Simulation summary

[RPA@r²SCAN] Zr3TeSe2 (space group R32): ΔE_mix vs. P6̄m2 ZrTe and P6̄m2 ZrSe = 49.84 meV per atom